crystal	space group	method	remark	mixing energy relative to Sn4C2AsSe and Sn4C2PSe in the P-6m2 structure [meV per atom]
Sn8C4AsPSe2	Imm2, #44	HSE12	doubtful: it includes the strain energy of another functional's geometry	0.652